Computed values

Within SCAN+rVV10, Sr2PtIn6 (No. 164) (remark: doubtful) is found to have an electronic density of states near the Fermi level (within about 0.2 eV) of 0.558 states/eV per atom. Within r²SCAN, a (010)-oriented surface of Ba2CaTaO6 (No. 12) (thickness t = 8.9 Å) is found to have an electronic density of states near the Fermi level (within about 0.2 eV) of 1.000 states/eV per atom. Within HSE, the (100) surface of SrRhGe3 (I4mm) (8.8 Å film) is found to have an electronic density of states near the Fermi level (within about 0.2 eV) of 0.454 states/eV per atom. Within optB88-vdW, the (0001) surface of IrRh3Cu3 (P63/m) (6.5 Å film) is found to have an electronic density of states near the Fermi level (within about 0.2 eV) of 1.227 states/eV per atom. A (10-10)-oriented surface of CaPt2 (No. 194) (thickness t = 4.6 Å) was studied in HSE, where its electronic density of states near the Fermi level (within about 0.2 eV) equals 0.403 states/eV per atom. Sc3Ru2PdIn3 (No. 189) was studied in MS-PBEl, where its electronic density of states near the Fermi level (within about 0.2 eV) equals 0.773 states/eV per atom. Within r²SCAN, a (11-20)-oriented surface of Rh3Sn4 (No. 166) (thickness t = 10.2 Å) is found to have an electronic density of states near the Fermi level (within about 0.2 eV) of 0.538 states/eV per atom. The (001) surface of B20 PtAl (P213) (7.3 Å film) was studied in GGA-PBEsol, where its electronic density of states near the Fermi level (within about 0.2 eV) equals 0.353 states/eV per atom. A (100)-oriented surface of Ta3WMo2 (No. 65) (thickness t = 6.9 Å) was studied in r²SCAN (remark: doubtful), where its electronic density of states near the Fermi level (within about 0.2 eV) equals 1.077 states/eV per atom. A (010)-oriented surface of Mo2Si3C5 (No. 44) (thickness t = 7.6 Å) was studied in HSE, where its electronic density of states near the Fermi level (within about 0.2 eV) equals 0.133 states/eV per atom. Within HISS, the (001) surface of Hf6Fe5Ni (Immm) (6.6 Å film) is found to have an electronic density of states near the Fermi level (within about 0.2 eV) of 0.389 states/eV per atom, a spin polarization near the Fermi level of 4.61 % and a largest local spin magnetic moment μ_spin of 2.641 μB. Within r2SCAN+D3(BJ), the (100) surface of LaOsGe3 (I4mm) (17.7 Å film) is found to have an electronic density of states near the Fermi level (within about 0.2 eV) of 0.392 states/eV per atom. Within HSE, a (100)-oriented surface of CaRu2As2 (No. 139) (thickness t = 6.2 Å) is found to have an electronic density of states near the Fermi level (within about 0.2 eV) of 0.325 states/eV per atom. Within r²SCAN, a slab cut parallel to the (0001) plane of Ni2Sn3 (thickness of about 11 Å, with substitution of the outermost Ni by Co) is found to have an electronic density of states near the Fermi level (within about 0.2 eV) of 0.594 states/eV per atom, a spin polarization near the Fermi level of -3.61 % and a largest local spin magnetic moment μ_spin of 1.850 μB. Within GGA-PBEsol, a (100)-oriented surface of CrRu3 (No. 44) (thickness t = 5.3 Å) is found to have an electronic density of states near the Fermi level (within about 0.2 eV) of 1.344 states/eV per atom. Within HISS, a (001)-oriented surface of Ti2BN (No. 63) (thickness t = 4.5 Å) is found to have an electronic density of states near the Fermi level (within about 0.2 eV) of 0.297 states/eV per atom. Within GGA-PBEsol, a (100)-oriented surface of NpAs2 (No. 129) (thickness t = 7.8 Å) is found to have an electronic density of states near the Fermi level (within about 0.2 eV) of 2.409 states/eV per atom, a spin polarization near the Fermi level of 85.21 % and a largest local spin magnetic moment μ_spin of 3.242 μB. A (10-10)-oriented surface of YScIr (No. 189) (thickness t = 12.2 Å) was studied in HSE, where its electronic density of states near the Fermi level (within about 0.2 eV) equals 0.733 states/eV per atom. Within HSE, CaCo2BP (No. 107) is found to have an electronic density of states near the Fermi level (within about 0.2 eV) of 0.212 states/eV per atom. Within vdW-DF3-opt2, a 2D sheet of WReS4 (No. 59) (3-layer-thick film) is found to have an electronic density of states near the Fermi level (within about 0.2 eV) of 0.450 states/eV per atom. A (010)-oriented surface of Zr2FeSi2 (No. 12) (thickness t = 7.7 Å) was studied in HSE, where its electronic density of states near the Fermi level (within about 0.2 eV) equals 0.394 states/eV per atom, its spin polarization near the Fermi level equals 2.87 % and its largest local spin magnetic moment μ_spin equals 2.940 μB. Within BLYP, a (110)-oriented surface of CaIrO3 (No. 63) (thickness t = 12.1 Å) is found to have an electronic density of states near the Fermi level (within about 0.2 eV) of 0.555 states/eV per atom. A (100)-oriented surface of Hf4Se (No. 122) (thickness t = 4.1 Å) was studied in optB88-vdW, where its electronic density of states near the Fermi level (within about 0.2 eV) equals 0.980 states/eV per atom. The (100) surface of Mg4ScSe5 (I4/mmm) (3.8 Å film) was studied in r²SCAN, where its electronic density of states near the Fermi level (within about 0.2 eV) equals 0.643 states/eV per atom. Within GGA-PBEsol, VMo2 (No. 63) is found to have an electronic density of states near the Fermi level (within about 0.2 eV) of 0.537 states/eV per atom. Within BEEF-vdW, a (010)-oriented surface of Sr3In4Ge2 (No. 12) (thickness t = 9.2 Å) is found to have an electronic density of states near the Fermi level (within about 0.2 eV) of 0.494 states/eV per atom. Within HISS, HfTa2NbC4 (No. 160) is found to have an electronic density of states near the Fermi level (within about 0.2 eV) of 0.226 states/eV per atom. A (001)-oriented surface of Ir8Rh2Co (No. 12) (thickness t = 11.6 Å) was studied in GGA-PBEsol, where its electronic density of states near the Fermi level (within about 0.2 eV) equals 1.291 states/eV per atom, its spin polarization near the Fermi level equals 3.14 % and its largest local spin magnetic moment μ_spin equals 1.077 μB. A (001)-oriented surface of Ag3Te2 (No. 113) (thickness t = 20.5 Å) was studied in HSE12, where its electronic density of states near the Fermi level (within about 0.2 eV) equals 0.510 states/eV per atom. Within HSE, the (110) surface of RuNiCuAl2 (I4mm) (6.3 Å film) is found to have an electronic density of states near the Fermi level (within about 0.2 eV) of 0.313 states/eV per atom. Within r²SCAN, the (101) surface of NbW4Mo5 (P4/mmm) (9.3 Å film) is found to have an electronic density of states near the Fermi level (within about 0.2 eV) of 0.786 states/eV per atom. Within r2SCAN+rVV10+SOC, the (010) surface of Ti3Ru (Cmcm) (8.8 Å film) is found to have an electronic density of states near the Fermi level (within about 0.2 eV) of 0.966 states/eV per atom.